Relaxed structures from a DFT study of the aqueous cleavage of the Si-N bond of Si(NH2)2(OH)-NHSiH3 (a cluster model of silicon nitride) by acid hydrolysis with H3O⁺; 2 further explicit waters

They can include metastable forms and fragments. Learned potentials proposed many of the starting structures.

The reactants' complex (16 H, 3 N, 4 O and 2 Si atoms, charge +1, singlet), relaxed in B3LYP-D4 in a continuum of water:
25
pbc="F F F"
N 1.4 -0.444 -0.973
Si 0.701 -0.089 0.549
N 0.205 1.668 0.315
O -0.65 -0.906 0.879
N 1.689 -0.18 1.922
Si 1.274 -0.62 3.557
O -1.483 2.025 -1.896
O -0.739 -0.437 -2.87
O -2.49 -1.333 -0.968
H 1.819 -1.371 -1.075
H 2.041 0.246 -1.371
H 1.007 2.288 0.138
H -0.256 2.04 1.155
H -1.363 -1.071 0.193
H 2.677 0.032 1.771
H 2.364 -0.145 4.44
H -0.008 0.02 3.94
H 1.124 -2.088 3.727
H -0.465 1.812 -0.489
H -1.31 1.184 -2.38
H -2.424 1.993 -1.663
H -0.501 -0.723 -3.764
H 0.083 -0.498 -2.318
H -2.721 -2.272 -1.036
H -1.971 -1.13 -1.783

The products' complex (16 H, 3 N, 4 O and 2 Si atoms, charge +1, singlet), relaxed in B3LYP-D4 in a continuum of water:
25
pbc="F F F"
N 1.276 2.157 -0.492
Si 0.852 0.396 0.237
N 0.454 -1.371 1.018
O 1.191 1.042 1.735
N -2.725 -1.288 -0.257
Si -3.735 -0.985 1.137
O 3.633 1.078 -2.333
O -0.659 0.557 -0.392
O 2.048 -0.35 -0.62
H 2.232 2.461 -0.285
H 1.166 2.197 -1.511
H 0.169 -2.044 0.299
H 1.279 -1.776 1.472
H 1.107 0.488 2.523
H -2.31 -2.223 -0.301
H -4.925 -1.872 1.239
H -2.892 -1.185 2.342
H -4.194 0.421 1.057
H 0.65 2.87 -0.105
H -3.168 -1.108 -1.162
H -0.293 -1.362 1.722
H 2.61 0.17 -1.243
H 4.411 0.571 -2.613
H -1.358 -0.152 -0.308
H 3.181 1.307 -3.16

An intermediate (16 H, 3 N, 4 O and 2 Si atoms, charge +1, singlet), relaxed in B3LYP-D4 in a continuum of water:
25
pbc="F F F"
N -0.137 1.744 -0.236
Si 0.026 -0.054 -1.024
N 0.212 -1.787 -1.956
O 1.671 0.008 -0.985
N -0.804 -0.789 0.329
Si -2.45 -0.52 0.842
O 2.799 1.327 1.114
O 0.924 -0.029 2.605
O -0.853 0.573 -2.291
H 0.388 2.428 -0.791
H -1.101 2.087 -0.206
H -0.685 -2.232 -2.181
H 0.726 -1.696 -2.84
H 2.127 0.561 -0.302
H -0.559 -1.777 0.448
H -2.618 -1.062 2.211
H -2.71 0.939 0.84
H -3.446 -1.175 -0.047
H 2.208 0.874 1.765
H 0.406 0.514 3.218
H 0.741 -2.462 -1.394
H -1.073 0.011 -3.047
H 0.29 -0.289 1.897
H 3.692 1.004 1.309
H 0.225 1.803 0.721

An intermediate (16 H, 3 N, 4 O and 2 Si atoms, charge +1, singlet), relaxed in B3LYP-D4 in a continuum of water:
25
pbc="F F F"
N -1.372 1.257 0.002
Si -0.3 0.314 -0.984
N 0.392 1.917 -1.84
O -0.782 -0.225 -2.481
N 1.253 -0.149 -0.398
Si 1.927 -1.72 -0.118
O -0.326 1.261 2.635
O -1.026 -1.352 2.388
O -1.001 -1.306 -0.168
H -1.585 2.214 -0.277
H -2.226 0.812 0.336
H -0.334 2.423 -2.36
H 1.125 1.689 -2.52
H -1.08 -1.14 -2.577
H 1.954 0.591 -0.371
H 3.403 -1.558 -0.093
H 1.51 -2.327 1.172
H 1.567 -2.675 -1.197
H -0.612 1.381 1.69
H -1.854 -1.649 -0.482
H 0.802 2.591 -1.183
H -0.713 -0.437 2.618
H -0.339 -1.953 2.716
H 0.634 1.392 2.626
H -1.02 -1.353 0.863

An intermediate (16 H, 3 N, 4 O and 2 Si atoms, charge +1, singlet), relaxed in B3LYP-D4 in a continuum of water:
25
pbc="F F F"
N -1.49 0.71 -0.858
Si 0.046 -0.116 0.028
N 1.373 -0.966 1.192
O -0.729 -1.619 -0.283
N 1.071 -0.126 -1.409
Si 1.095 -1.333 -2.629
O -1.34 2.486 2.292
O -1.092 -0.107 1.729
O 0.519 1.43 0.657
H -1.217 1.589 -1.308
H -1.864 0.103 -1.592
H 1.028 -1.16 2.137
H 2.185 -0.352 1.296
H -0.386 -2.407 0.158
H -0.549 2.384 1.707
H 2.107 -0.931 -3.646
H -0.206 -1.495 -3.335
H 1.476 -2.685 -2.134
H -2.271 0.931 -0.233
H -0.993 2.774 3.151
H 1.724 -1.851 0.812
H -1.886 -0.661 1.68
H 1.731 0.638 -1.542
H -1.351 0.784 2.093
H 1.017 1.979 0.035

An intermediate (16 H, 3 N, 4 O and 2 Si atoms, charge +1, singlet), relaxed in B3LYP-D4 in a continuum of water:
25
pbc="F F F"
N 0.614 2.439 -0.561
Si 0.384 0.499 -0.31
N -1.379 0.657 -1.166
O -0.457 0.79 1.183
N -0.023 -1.452 -0.128
Si 1.135 -2.396 0.885
O -2.961 -0.174 1.519
O 0.996 0.231 -1.904
O 1.881 0.328 0.529
H -0.054 2.997 -0.021
H 0.544 2.736 -1.54
H -2.14 0.331 -0.556
H -1.63 1.614 -1.434
H 0.133 0.829 1.948
H -0.967 -1.577 0.258
H 0.595 -3.777 0.938
H 2.448 -2.415 0.216
H 1.159 -1.829 2.243
H 1.547 2.717 -0.242
H -0.064 -1.866 -1.068
H -1.422 0.106 -2.028
H 2.685 0.313 -0.006
H 1.891 -0.129 -1.959
H -2.887 -1.128 1.674
H -2.029 0.156 1.528

An intermediate (16 H, 3 N, 4 O and 2 Si atoms, charge +1, singlet), relaxed in B3LYP-D4 in a continuum of water:
25
pbc="F F F"
N 0.344 -1.11 1.366
Si 0.351 0.498 0.72
N -0.281 1.233 2.427
O 1.691 1.486 0.715
N 1.039 -0.192 -1.02
Si 1.603 1.054 -2.208
O -1.032 1.075 0.021
O -1.841 -0.689 -1.905
O -1.994 -2.374 0.248
H -1.198 -1.977 0.686
H 1 -1.797 0.997
H 0.383 1.127 3.202
H -0.488 2.235 2.353
H 1.82 2.134 1.422
H 1.818 -0.838 -0.835
H 3.019 1.341 -1.917
H 1.461 0.455 -3.554
H 0.745 2.245 -2.083
H 0.263 -1.244 2.373
H -2.663 -0.555 -2.4
H -1.156 0.788 2.726
H -1.764 -3.305 0.106
H 0.311 -0.774 -1.455
H -2.035 -1.392 -1.236
H -1.397 0.574 -0.747
